DFT results

amorphous SiO$_{2}$ film surface with an areal OH density of 4.1/nm², trihydrido(trimethylamine)aluminium adsorbed, surface cell area 1.45 nm², p = 10 Pa
functional: transition-state theory on optB88-vdW//r2SCAN+rVV10
remark: not checked against measurements; one patch of a glass that a learned potential made; the slab has a lower form
log10 of the equilibrium fractional coverage by the intact molecule, ignoring reactions (250 °C): -0.6

amorphous HfO2 with 6.7 OH per nm², carrying the product of O-H* + RuCpEt(CO)2 → O-RuEt(CO)2* + CpH, reaction RuEt(CO)2* + H2 → RuH(CO)2* + C2H6, 1.19 nm² cell, gas at 10 Pa
functional: transition-state theory on rev-vdW-DF2//r2SCAN+rVV10
remark: not checked against measurements; one patch of a glass that a learned potential made; the precursor's own reaction is doubtful
log10 of the reverse rate constant in s⁻¹ (250 °C): 3.5
log10 of the reaction probability per collision (250 °C): -7.6

bare (0001) face of ruthenium, reaction CoCp2 → C10H9Co* + H* (by C-H scission; CoCp2 = bis(cyclopentadienyl)cobalt) at a full inhibitor layer of acetylacetone (enol) (bound by Hacac → C5H7O2* + ½ H2; 2.5 per nm²), less one molecule per cell,, 1.57 nm² periodic slab model
functional: r2SCAN+rVV10
reacting C-H distance at the transition state: 1.50 Å
reacting H-Ru distance at the transition state: 1.66 Å
reacting C-Ru distance at the transition state: 2.05 Å

bare Cu(110), reaction MoCl5 → MoCl4* + Cl* at a full inhibitor layer of (dimethylamino)trimethylsilane (bound by SiMe3(NMe2) → SiC5H14N* + ½ H2; 1.9 per nm²), 1.08 nm² cell, gas at 10 Pa
functional: transition-state theory on rev-vdW-DF2//r2SCAN+rVV10
remark: not checked against measurements; an unconfirmed saddle; the inhibitors move aside, over an unknown barrier; with estimated vibrations
Arrhenius activation energy of the reaction from the adsorbed state (400 °C): 0.38 eV
log10 of the rate constant of the reaction from the adsorbed state in s⁻¹ (400 °C): 10.4
log10 of the reverse rate constant in s⁻¹ (400 °C): 8.1
log10 of the forward rate per site in s⁻¹, ignoring the reverse reaction (400 °C): 4.1

amorphous Si$_{3}$N$_{4}$, surface groups: 4.3 NH$_{2}$/nm² + 4.3 NH/nm², reaction N-H* + CCTBA → N-Co2(CO)6(C6H10·H)* (with further changes of bonds; CCTBA = dicobalt hexacarbonyl tert-butylacetylene), 1.16 nm² periodic slab model
functional: r2SCAN+rVV10
remark: this method missed its lab check on barriers; a higher saddle may lie on the way; a lower path may exist; a lower, reacted state exists; its edge-sharing tetrahedra may be unusually reactive; one patch of a glass that a learned potential made; the slab has a lower form
activation barrier (from the adsorbed state): 2.37 eV

pristine TiN(100), (cyclopentadienyl)tris(dimethylamido)zirconium adsorbed on a full inhibitor layer of aniline (bound by aniline → C6H6N* + ½ H2; 4.5 per nm²), less one molecule per cell,, 1.78 nm² periodic slab model
functional: optB88-vdW//r2SCAN+rVV10
remark: not checked against measurements
molecular adsorption energy (negative if bound): -1.04 eV

W(110) surface covered by half a monolayer of oxygen on triply coordinated sites in a (2×1) pattern, MoCl5 adsorbed on a full inhibitor layer of aniline (bound by aniline → C6H6N* + ½ H2; 3.5 per nm²), less one molecule per cell,, 1.70 nm² periodic slab model
functional: r2SCAN+rVV10
remark: not checked against measurements
molecular adsorption energy (negative if bound): -2.49 eV